Computed values

Compound	System	Method	Remark	Result
(2×1)-reconstructed Si(100) surface with each dimer atom capped by one H	C atom (in C10H10Ni; bonded to H and 2 C, and to Si of the surface; one of 2 alike) of reacted NiCp2 (inserted into a surface Si-Si bond), θ = 0.85 nm⁻²	PBEsol ΔSCF on r²SCAN+rVV10 geometries	its lab check passed, but had no case like this; other products may be lower	C 1s binding energy (referenced to the vacuum level of the adsorbate-free surface, calibrated to one measured line) 289.05 eV
single Rh atom adsorbed on Cu(110)	-	transition-state theory on PBEsol with r²SCAN+rVV10's prefactor	the same calculation in r2SCAN+rVV10 missed its lab check on barriers; the prefactor is assumed, and may be tenfold off	surface exchange rate per path for the adatom at 25 °C 1.7e+06 s⁻¹; surface exchange rate per path for the adatom at 100 °C 2.9e+07 s⁻¹; surface exchange rate per path for the adatom at 250 °C 7.4e+08 s⁻¹; surface exchange rate per path for the adatom at 400 °C 4.5e+09 s⁻¹
gaseous VO2	name: vanadium dioxide	PBE0-D3(BJ)//ωB97X-D3(BJ)	not checked against measurements; the double hybrid and the other functionals disagree	vertical ionization potential 9.23 eV
a-Ir65B35	melt-quench model	r²SCAN on PBEsol geometries	a learned potential made the glass	rough fraction of the site-projected N(E_F) on Ir sites 97 %; rough fraction of the site-projected N(E_F) on B sites 3 %
unsupported 4-cation-layer (111) slab cleaved from ferroelectric o-Hf0.5Zr0.5O2 (Pca21)	polar axis along c, alternating Hf and Zr planes, 4 H2O adsorbed on each surface and 1 H⁺ transferred from the positive to the negative surface per 45 Å² cell	r²SCAN+rVV10	not checked against measurements	effective coordination number in cation layer 1, counted from the positively polarized surface 6.9; effective coordination number in cation layer 2, counted from the positively polarized surface 6.8; effective coordination number in cation layer 3, counted from the positively polarized surface 6.8; effective coordination number in cation layer 4, counted from the positively polarized surface 6.7
Si at the Σ9 (114)[1-10] symmetric tilt grain boundary in fcc Rh	one solute atom per 1.23 nm²	r²SCAN	not checked against measurements; the host has moments that may be an artifact; the fracture surfaces are metastable	surface segregation energy from a substitutional site in bulk Rh, solute at its most stable site on either fracture surface (negative if bound) -0.95 eV
CF3COOH on fluorinated alpha-Al2O3(0001) with 15.3 bridge-bonded F per nm²	intact molecule, surface coverage 0.73 nm^-2	r²SCAN+rVV10	-	surface preparation energy (distortion to the adsorption geometry) 0.01 eV; distortion energy of the adsorbate, E_dist,ads 0.01 eV; adsorbate-slab interaction energy, excluding deformation energies -0.38 eV; E_ads,nl (nonlocal dispersion part of the adsorption energy) -0.24 eV
amorphous InZnO_x (In/Zn = 1/3)	O atom (bonded to 1 In and 3 Zn; 3.89 Å from the defect) at interstitial H (charge -1; as a hydroxyl; nearest metals Zn at 2.2 Å, Zn at 2.4 Å, Zn at 2.4 Å, In at 2.6 Å and Zn at 2.7 Å)	r²SCAN	not checked against measurements; a learned potential made the glass; it may ionize in a larger cell; metals trap two of the electrons, and in HSE06 such forms are almost never as stable as charge +1; includes a lasting rearrangement of the glass; without the cell's charged background, about 0.2 eV higher per unit of positive charge; with the core hole its sign may differ	O 1s BE shift (initial state only) vs. mean O BE of the defect-free film -0.30 eV; initial-state O 1s core-level binding energy shift relative to the same atom in the defect-free structure 0.05 eV
amorphous InGaZnO4 (cooled at 3 K/ps)	Ga atom (bonded to 5 O; 3.72 Å from the defect) at interstitial H (charge +1; as a hydroxyl; nearest metals Zn at 2.4 Å, Zn at 2.4 Å, In at 2.5 Å, Ga at 2.6 Å and Ga at 2.9 Å)	LAK on r²SCAN geometries	such values missed their lab check; a learned potential made the glass; includes a lasting rearrangement of the glass	⁷¹Ga NMR quadrupolar coupling parameter C_Q -7.4 MHz
CsCl-type RuAl	point defect V_Al	RPBE	not checked against measurements	Ω_rel -5.9 Å³; total magnetization change on defect formation 0.0 μ_B; rate of change of formation energy with (001) in-plane biaxial tensile strain 76 meV/%; strain derivative of the defect formation energy under uniaxial tension along [100] 26 meV/%
gas-phase reaction Sb(SiMe3)3 → Sb(SiMe3)2 + SiMe3	-	a collision-limit estimate on PBE0-D3(BJ)	not checked against measurements	upper bound on log10(k∞/s⁻¹) at 200 °C -8.8; upper bound on log10(k∞/s⁻¹) at 300 °C -3.7; upper bound on log10(k∞/s⁻¹) at 400 °C -0.1
ZrO2 in the tetragonal P42/nmc phase with 9.38% germanium substitution on the cation sublattice	fully relaxed, single Zr29Ge3O64 SQS	HSE06	not checked against measurements; the cell is held, and may deform if free	ε_∞ (mean) 4.63